DFT results

At the RPBE level, Ni3RhCu2Al2 (Fmm2) (remark: doubtful: it includes the strain energy of another functional's geometry) shows a ΔH_f of -0.2 eV atom⁻¹.
According to PBE+D3(BJ), a nanosheet of W2MoS5Se (Cm) (1 layer) has a ΔH_f of -0.8 eV atom⁻¹.